Computed values

Q: What does PBEsol give for a Fe atom occupying a Ta lattice site in TaSi2 (space group P3_112, trigonal) (1 in 9)?
A: The substitution energy is 1.56 eV.

Task: estimate the r²SCAN result for a Bi atom occupying a Te lattice site in TlHgKTe (space group F-43m, cubic) (1 in 8).
Answer: substitution energy 1.93 eV

Task: estimate the SG4 result for a Ta atom occupying a W lattice site in ReMoW2S8 (space group Imm2, orthorhombic) (1 in 4) (remark: doubtful: it includes the strain energy of another functional's geometry).
Answer: substitution energy -0.92 eV

Task: estimate the PBEsol result for S substituting for O (site 5 of 7) in BaV2P4O14 (space group P-1) (1 in 28).
Answer: substitution energy 3.28 eV

Task: estimate the r²SCAN result for Ge substituting for Al in In3AlAsSb3 (space group Pmm2) (1 in 4) (remark: doubtful).
Answer: substitution energy 1.25 eV

Q: What does r²SCAN give for Mg substituting for Ga (next to 4 N) in Ga3N2As (space group P63mc) (1 in 24)?
A: The substitution energy is -2.03 eV.

Q: What does HSE06 give for a P atom occupying a C lattice site in rock-salt NbC (1 in 27) (remark: doubtful)?
A: The substitution energy is 1.41 eV.

Q: What does MACE-MPA-0 (machine-learned potential) give for a Zr atom occupying a Nb lattice site in Heusler AlRu2Nb (1 in 8)?
A: The substitution energy is -0.31 eV.

Q: What does r²SCAN give for As substituting for N (site 2 of 2) in Hf8CN4 (space group R-3m) (1 in 8) (remark: doubtful)?
A: The substitution energy is 4.12 eV.

Task: estimate the PBEsol result for a Sn atom occupying a Sb lattice site (site 2 of 3) in Ga4PSb3 (space group R3m, rhombohedral) (1 in 12).
Answer: substitution energy 0.52 eV

Q: What does r²SCAN give for an Ag atom occupying an Ir lattice site in RhIrY2 (space group Fm-3m, cubic) (1 in 8)?
A: The substitution energy is 1.23 eV.

Q: What does HSE06 give for Li substituting for Au in Au2Cu13 (space group P-1) (1 in 4)?
A: The substitution energy is -0.12 eV.